DFT results

With PBEsol on r²SCAN geometries, we obtain for a single Mn atom inserted into an organosilicate glass network (SiCOH) with a 2:3 ratio of methyl groups to Si atoms (charge state +1, EF at midgap, averaged over the lowest-energy site of each cell) (remark: not checked against measurements; the glass is a bond-switching model; this method may prefer other sites) a solution energy (against bulk Mn) of 3.51 eV and a solution energy (against a free Mn atom) of -1.04 eV.